DFT results

## Cu2NiO3 in Pmmn, (010) surface, 18.7 Å film
r2SCAN results
remark: not the ground state
electronic density of states near the Fermi level (within about 0.2 eV): 0.374 states/eV per atom
spin polarization ratio near the Fermi energy: 5.64 %
largest on-site spin moment: 1.625 μB

## Mg$_{3}$La$_{4}$Ag in P4/mmm, mercury incorporated on the silver sublattice, 1 in 4
LDA results
electronic density of states near the Fermi level (within about 0.4 eV): 1.029 states/eV per atom